Simulation summary

| Crystal | Symmetry | Case | Theory | Remark | Result |
|---|---|---|---|---|---|
| trigonal InZn6SrBa | P-3m1 | P-3m1 ordered phase, 0% dissimilar pairs | r²SCAN+SOC | doubtful: it includes the strain energy of another functional's geometry | energy of formation -0.2 eV per atom |
| orthorhombic Ni2PtCoSi5 | Imm2 | biaxially strained by +4.5% in the (001) plane | HSE06 | - | density of states within about 0.2 eV of the Fermi level 0.273 states/eV per atom |